Simulation summary

At the RPBE level, cubic NbN (Fm-3m) (under (111)[-1-12] shear, all other stress components relaxed) (remark: in r2SCAN the structure is unstable, or nearly so, even before it's strained) shows a Cauchy shear stress τ under 21% shear deformation of 19.9 GPa, a Cauchy shear stress τ under 24.5% shear deformation of 21.2 GPa, a Cauchy shear stress τ under 28% shear deformation of 21.4 GPa and a Cauchy shear stress τ under 31.5% shear deformation of 20.9 GPa. At the harmonic transition-state theory on RPBE//rev-vdW-DF2 level, the reaction MoH2Cp2* → MoH2(Cp)* + (Cp)* on Si-terminated Mo5Si3(110) (remark: the saddle has no imaginary mode on a rigid slab; DFT didn't follow the whole path) shows a log10 of the backward rate constant in site⁻¹ s⁻¹ at 300 °C and unit coverages of -1.6 and a log10 of the probability of reaction per surface impingement from the gas at 300 °C of -7.7. At the HSE06 ΔSCF on r2SCAN geometries level, the Y_Hf–Nb_Hf center in baddeleyite-type HfO2 (charge 0, atom: Y with 7 O at 2.15 to 2.33 Å, part of the defect) (remark: such values missed their lab check, which had only other elements) shows an Y 3d core-level shift with respect to Y_Hf in the -1 charge state of 0.34 eV. According to rev-vdW-DF2, the reaction HCOOH* → HCO* + OH* on Ru(0001) precovered with 2.9 PF3 per nm² (1.02 nm² cell) (remark: this method missed its lab check on clean surfaces' barriers; any barrier to entering the layer is left out) has a TS energy vs. gas-phase reactant of -0.55 eV.